1. VW2MoSi8 [Cmmm]: DFT (PBE) (remark: doubtful: it includes the strain energy of another functional's geometry) formation enthalpy -0.40 eV atom⁻¹
2. TiSiC2 [P3m1], P3m1 order with 38% unlike pairs: DFT (PBEsol) formation enthalpy -0.09 eV atom⁻¹
3. Pd2PtNiSi4 [Pm]: SevenNet-0 (machine-learned potential) formation enthalpy -0.56 eV atom⁻¹
4. Hf4SSe5Te2 [P3m1]: DFT-LDA (remark: doubtful: it includes the strain energy of another functional's geometry) formation enthalpy -1.24 eV atom⁻¹
5. D019 Ti3Ga [P6_3/mmc]: LAK (remark: doubtful: it includes the strain energy of another functional's geometry) formation enthalpy -0.31 eV atom⁻¹
6. Ti2MoVSi4 [Pmm2]: PET-OMat-S (machine-learned potential) formation enthalpy -0.39 eV atom⁻¹
7. GeSb2S4 [R3m]: rev-vdW-DF2 formation enthalpy -0.32 eV atom⁻¹
8. LaPrCF [R3m]: DFT (PBEsol) formation enthalpy -1.48 eV atom⁻¹
9. ZrTa2Ge3 [P-3m1]: DFT (PBEsol) formation enthalpy -0.24 eV atom⁻¹
10. ordered NiGe0.5Si0.5 [Pmc2_1]: DFT (PBE) (remark: doubtful: it includes the strain energy of another functional's geometry) formation enthalpy -0.34 eV atom⁻¹
11. Rb4Sb3Br3 [Cm]: DFT (PBEsol) formation enthalpy -0.95 eV atom⁻¹
12. In2CO [R-3m]: TPSS (remark: doubtful: it includes the strain energy of another functional's geometry) formation enthalpy -0.01 eV atom⁻¹
13. Hf2Ti3TaN6 [Cm]: SevenNet-0 (machine-learned potential) formation enthalpy -1.68 eV atom⁻¹
14. Ge6SeTe5 [Cm]: DFT (PBEsol) formation enthalpy -0.12 eV atom⁻¹
15. MoSeTe [P3m1], P3m1 configuration, 14% heteroatomic pairs: PET-OMAD-S (machine-learned potential) (remark: doubtful: it includes the strain energy of another functional's geometry) formation enthalpy -0.46 eV atom⁻¹
16. GeBi2Sb2Te7 [P-3m1]: rev-vdW-DF2 formation enthalpy -0.16 eV atom⁻¹